First-principles data

At the r²SCAN+rVV10 on rev-vdW-DF2 geometries level, an ordered monolayer of the carboxylic acid C12H22O2 (R-COOH → RCOO* + ½ H2, R = undec-10-enyl) on pristine Au(111) (2-molecule cell, 5.49 molecules/nm²) (remark: not checked against measurements; without the herringbone reconstruction) shows an energy change per molecule on reaction of the gas with the uncoated surface (negative if energy is released) of -0.78 eV and a work function of the unfunctionalized surface of 5.28 eV.
According to r²SCAN+rVV10 on rev-vdW-DF2 geometries, an ordered monolayer of the phosphonic acid C11H25O4P (R-PO(OH)2 → RPO3H* + ½ H2, R = 11-hydroxyundecyl) on bare Ir(111) (4.49 molecules per nm², 2 per cell) (remark: not checked against measurements; a thicker slab probably binds a little more strongly) has an energy change per molecule on reaction of the gas with the uncoated surface (negative if energy is released) of -2.42 eV.